Computed values

| formula | symmetry | case | functional | remark | result |
|---|---|---|---|---|---|
| HfZrAg | P4/mmm, No. 123 | (110) slab, 9.0 Å thick film | DFT (PBEsol) | - | surface formation energy 2.0 J/m² |
| Zn3Ga2Ge3N8 | P-4 | neutral Ga vacancy (site 1 of 2), 32-atom cell | TM | - | total magnetization of the cell 3 μB; highest spin moment of any atom 0.449 μB |
| FeCo6Ni2 | Immm, No. 71 | (110) slab, 9.3 Å thick film | DFT (PBEsol) | - | net magnetic moment μ 1.6 μB/atom |
| Ca2Ni3P4 | P-4m2 | neutral Ni vacancy (site 2 of 3), 36-atom cell, from the pure elements | hybrid DFT (HSE06) | doubtful: it includes the strain energy of another functional's geometry | formation energy E_f 1.4 eV |
| Mg3IrCu2 | P-3m1, No. 164 | - | DFT (r2SCAN) | - | formation energy from the elements -0.2 eV per atom |
| FePt4Pd4 | I4/mmm | - | DFT (r2SCAN) | - | lattice parameter a 8.289 angstrom; lattice parameter c 3.893 angstrom; mass per unit volume 15.67 g/cm^3; average nearest-neighbor distance ⟨dNN⟩ 2.716 angstrom; shortest nearest-neighbor distance 2.699 angstrom |
| AgAs2 | P2_1/c, No. 14 | - | HISS+SOC | doubtful | harmonic mean of the directional hole effective masses 0.445 mₑ |
| Ga3B3NAs5 | P2, No. 3 | neutral boron vacancy defect (Vac_B) (next to 4 As), 24-atom simulation cell, with respect to the elemental phases | PET-OMAD-S (machine-learned potential) | - | formation energy E_f 0.1 eV |
| Mo8Co3Ir5 | Fmm2, No. 42 | - | SevenNet-0 (machine-learned potential) | - | average volume per atom 14 Å³/atom |
| NbV4Fe5 | P4/mmm | (110) surface, 5.9 Å film | DFT (PBEsol) | doubtful | highest spin moment of any atom 0.000 μB; spin polarization ratio near the Fermi energy -16.07 % |
| Na2HOBr | P2_1/m, No. 11 | (010) slab, 5.6 Å thick film | DFT (r2SCAN) | - | ionization energy 5.2 eV |
| PtAu2Zn | P4mm, No. 99 | aluminum-for-zinc substitution (Al_Zn), substituted fraction x = 1/8 | DFT (r2SCAN) | - | near-Fermi-level density of states (DOS, window half-width ≈ 0.4 eV) 0.295 states/eV per atom |